Calculated properties

Q: What does r2SCAN+rVV10 give for pyridine adsorbed on GaN(10-10), with one OH on each top Ga and one H on each top N (adsorbed without dissociation, 1.01/nm²)?
A: The surface deformation energy is 0.16 eV, the adsorbate strain energy (distortion/interaction analysis) is 0.01 eV, the E_int between the deformed adsorbate and surface is -0.83 eV and the Ec^nl contribution to E_ads is -0.28 eV.